Simulation summary

With optB88-vdW, we obtain for Pd(Pt)[0] (4-fold site) in calcium platinum palladium silicide (Ca2Pt3PdSi4) in C222, No. 21 (simulation box of 30 atoms) a density of states within about 0.4 eV of the Fermi level of 0.427 states/eV per atom.
Calculations on a (010)-oriented surface of calcium platinum silicide (Ca3Pt4Si2) in C2/m, No. 12 (8.5 Å slab) with r2SCAN yield a surface energy of 1.2 J/m2.
With HSE06, we obtain for a (11-20)-oriented surface of zirconium molybdenum carbide (Zr2Mo2C3) in R3m, No. 160 (6.3 Å slab) a work function of 3.3 eV.
With vdW-DF3-opt2, we obtain for a (11-20)-oriented surface of ZnAl4As4Se in R3m, No. 160 (4.0 Å slab) an electron affinity of 3.8 eV.
Calculations on ThSe2Cl2 in C2/m, No. 12 with HSE06+D3(BJ) yield a theoretical band gap of 1.9 eV.
Calculations on H(i)[0] in silver tin antimonide (AgSnSb) in F-43m, No. 216 (24-atom cell, μ_i = μ_i(pure element)) with r2SCAN yield a defect formation energy of 1.1 eV.
With r2SCAN, we obtain for the (100) surface of Cu2CdGeS4 in I-42m (5.5 Å film) a mean distance to the nearest neighbour of 2.213 Å, a distance between the film's outermost nuclei of 5.379 Å and a shortest distance between two atoms of 2.148 Å.
With rev-vdW-DF2, we obtain for V(Mg)[0] (4-fold site) in Mg2SiGeO6 in P1, No. 1 (30-atom cell, μ_i = μ_i(pure element)) (remark: doubtful: it includes the strain energy of another functional's geometry) a defect formation energy of 5.2 eV.
Calculations on a sheet of Mo2S3Te in P2/m (3 layers) with rVV10 (remark: doubtful) yield an electron affinity of 5.0 eV.
With PBEsol, we obtain for silver tin chloride (AgSnCl3) in R-3, No. 148 (remark: without LO-TO splitting) a top optical phonon of 224 cm-1.
Calculations on Zr substituting for Fe in FeGe2 in I4/mcm (1 in 8) with PBEsol (remark: doubtful) yield a net spin moment of the cell of 8.221 μB.
With vdW-DF, we obtain for SnGeO3 in R-3 an energy of mixing from Sn2O3 and Ge2O3 in the R-3 structure of 56.37 meV/atom.
With PET-OMAD-S (machine-learned potential), we obtain for Ba5Ga2Bi5 intermetallic in C2/m, No. 12 a volume of 36 Å³/atom.
With TASK, we obtain for a (11-20)-oriented surface of rubidium cadmium iridium chloride (RbCdIrCl6) in P312, No. 149 (6.5 Å slab) an electron affinity of 4.9 eV.
With PBEsol+DMFT, we obtain for a (110)-oriented surface of TiAuZn2 intermetallic in Fm-3m, No. 225 (4.4 Å slab) a largest lasting moment of a d shell in the paramagnet of 0.728 μB, a largest instantaneous moment of a d shell of 1.903 μB and a mass enhancement of the quasiparticles of 1.584.
Calculations on B20 RuGe with LAK (remark: doubtful: it includes the strain energy of another functional's geometry) yield an energy of formation of -0.3 eV/atom.
Calculations on a (010)-oriented surface of zirconium cobalt silicide (Zr2CoSi) in Pmc2_1, No. 26 (15.9 Å slab) with MS-PBEl yield a work function of 3.6 eV.
Calculations on HfZrNi2GaSb in Fdd2 with r2SCAN yield an energy of formation of -0.8 eV/atom.
Calculations on a two-dimensional structure of sodium hafnium iodide (Na2HfI6) in R-3, No. 148 (1-layer-thick film) with mBEEF yield an electron affinity of 4.2 eV.
Calculations on silver indium tin selenide (AgInSnSe4) in Imma, No. 74 with r2SCAN yield an energy of formation of -0.5 eV/atom.
With HISS, we obtain for Sc4AsTe4 in I4/m a theoretical band gap of 0.0 eV.
Calculations on titanium vanadium germanide (TiVGe) in P4/nmm, No. 129 with MACE-MPA-0 (machine-learned potential) yield a volume of 15 Å³/atom.
With r2SCAN, we obtain for barium arsenide (Ba2As) in Fm-3m, No. 225 an energy of formation of -1.1 eV/atom.
With HSE06, we obtain for V(Ga)[0] (site 1 of 4) in gallium aluminum phosphide (Ga4AlP5) in R3m, No. 160 (simulation box of 40 atoms) (remark: doubtful: the moment doesn't fit the electron count, so bands are partly filled on this k-mesh) a theoretical widest gap near the Fermi level of 1.226 eV, a theoretical gap between filled and empty levels of 0.000 eV, a net spin moment of the cell of 1.498 μB and a largest spin moment on one atom of 0.302 μB.